Calculated properties

Compound; Space group; Case; Theory; Average volume per atom [Å3/atom]
Zr₂TiN₃; P2₁/m; -1% biaxial strain in the (010) plane; SevenNet-0 (machine-learned potential); 11.4
Ni₄TiSiO₈; F-43m; -; rigid-ion Morse (force field); 10.1
SrVP₂; I4/mmm; -; PET-OMat-S (machine-learned potential); 19.8
ordered Si₀.₅Ge₂.₅P₄; Pm; -; LDA; 21.6